Computed values

Formula, Case, Theory, Remark, Distance from Hf to its nearest bonded O neighbour [angstrom], Largest bonded Hf–O distance [angstrom], Bond distance R(Hf–F) [angstrom], Hafnium–chlorine bond distance to the adsorbate [angstrom]
amorphous HfO2 with 6.7 F per nm², "surface Hf atom (bonded to 5 O and F, and to Cl of the adsorbate; 3.4 Å below the adsorbate-free surface's top heavy atom) beside intact adsorbed ZrCl4, coverage 0.84 per nm²", r2SCAN+rVV10, "one small patch, and a learned potential made the glass; the surface is metastable, as it has a lower form; a bond of the surface opens", 1.97, 2.37, 2.14, 2.78